At the DFT-r2SCAN level, Rh₅Hf₂Ge (No. 55) shows a mean Bader basin volume (Hf) of 11.7 Å³, a mean Bader basin volume (Rh) of 16.7 Å³ and a mean Bader basin volume (Ge) of 13.6 Å³.
At the DFT-r2SCAN level, InMgCa₂ (No. 225) shows a mean Bader basin volume (Ca) of 16.5 Å³, a mean Bader basin volume (Mg) of 30.9 Å³ and a mean Bader basin volume (In) of 52.0 Å³.
According to r²SCAN+rVV10, PaCaBr₆ (No. 12) has a mean Bader basin volume (Ca) of 13.8 Å³, a mean Bader basin volume (Pa) of 20.7 Å³ and a mean Bader basin volume (Br) of 40.0 Å³.
At the r²SCAN+rVV10 level, ZnCaRbI₅ (No. 15) shows a mean Bader basin volume (Rb) of 31.0 Å³, a mean Bader basin volume (Ca) of 14.7 Å³, a mean Bader basin volume (Zn) of 15.6 Å³ and a mean Bader basin volume (I) of 54.4 Å³.
At the DFT-r2SCAN level, YPtCuSi2 (I-4m2) shows a mean Bader basin volume (Y) of 14.8 Å³, a mean Bader basin volume (Pt) of 22.9 Å³, a mean Bader basin volume (Cu) of 13.2 Å³ and a mean Bader basin volume (Si) of 15.4 Å³.
At the DFT-r2SCAN level, Au₂RhTi (No. 129) shows a mean Bader basin volume (Ti) of 9.7 Å³, a mean Bader basin volume (Rh) of 16.3 Å³ and a mean Bader basin volume (Au) of 18.9 Å³.
At the r²SCAN+rVV10 level, C₆H₁₀N₄O₄ (No. 2) shows a mean Bader basin volume (C) of 6.9 Å³, a mean Bader basin volume (H) of 4.5 Å³, a mean Bader basin volume (O) of 16.0 Å³ and a mean Bader basin volume (N) of 13.1 Å³.
At the r²SCAN+rVV10 level, C₃₂H₂₆CoF₆N₄O₆ (No. 2) shows a mean Bader basin volume (N) of 12.5 Å³, a mean Bader basin volume (H) of 5.2 Å³, a mean Bader basin volume (Co) of 9.4 Å³, a mean Bader basin volume (C) of 9.7 Å³, a mean Bader basin volume (O) of 16.0 Å³ and a mean Bader basin volume (F) of 15.8 Å³.
According to DFT-r2SCAN, Ti₃PtSe₆ (No. 148) has a mean Bader basin volume (Pt) of 18.8 Å³, a mean Bader basin volume (Ti) of 9.8 Å³ and a mean Bader basin volume (Se) of 25.9 Å³.
According to DFT-r2SCAN, NiSc₂P₂ (No. 194) has a mean Bader basin volume (Sc) of 10.5 Å³, a mean Bader basin volume (Ni) of 13.4 Å³ and a mean Bader basin volume (P) of 23.5 Å³.
At the DFT-r2SCAN level, Ag2SF (Imma) shows a mean Bader basin volume (Ag) of 16.8 Å³, a mean Bader basin volume (S) of 19.7 Å³ and a mean Bader basin volume (F) of 11.7 Å³.
At the DFT-r2SCAN level, Pd₈Mn₂As (No. 123) shows a mean Bader basin volume (Mn) of 11.0 Å³, a mean Bader basin volume (Pd) of 16.6 Å³ and a mean Bader basin volume (As) of 13.9 Å³.
At the r²SCAN+U+rVV10 level, FePtBr6 (C2/c) shows a mean Bader basin volume (Fe) of 11.8 Å³, a mean Bader basin volume (Pt) of 16.1 Å³ and a mean Bader basin volume (Br) of 31.6 Å³.
At the DFT-r2SCAN level, RuAsTe (No. 14) shows a mean Bader basin volume (Ru) of 16.8 Å³, a mean Bader basin volume (As) of 19.4 Å³ and a mean Bader basin volume (Te) of 23.6 Å³.
At the DFT-r2SCAN level, Ga₂ZnCuSr (No. 119) shows a mean Bader basin volume (Sr) of 18.8 Å³, a mean Bader basin volume (Cu) of 18.0 Å³, a mean Bader basin volume (Zn) of 18.0 Å³ and a mean Bader basin volume (Ga) of 21.4 Å³.
At the r²SCAN+U level, VInF₆ (No. 148) shows a mean Bader basin volume (In) of 11.1 Å³, a mean Bader basin volume (V) of 7.7 Å³ and a mean Bader basin volume (F) of 14.9 Å³.